{"formula": "monoclinic CaGe₂O₅", "case": "In(Ge) center (4-fold site), 1 in 8", "xc": "HSE06 hybrid DFT", "calculated largest energy gap near the Fermi level [eV]": 2.860, "calculated gap between the highest occupied and lowest unoccupied levels [eV]": 0.413, "total spin magnetic moment of the cell [μB]": 1, "largest single-site spin moment (m_max) [μB]": 0.253}
{"formula": "Ni₇PdCu₄Sn₄", "sg": "Pmmm", "xc": "r2SCAN+rVV10", "mean atomic volume [Å3/atom]": 13.1}
{"formula": "AgCu2", "sg": "Cm", "case": "Fe substituting for Cu (site 3 of 6), 1 in 24", "xc": "MACE-MPA-0 (machine-learned potential)", "substitutional energy [eV]": 0.83}
{"formula": "Mg₆RhIn₂", "sg": "P31m", "case": "Al(In) center, 1 in 12", "xc": "MACE-MPA-0 (machine-learned potential)", "substitutional energy [eV]": 0.34}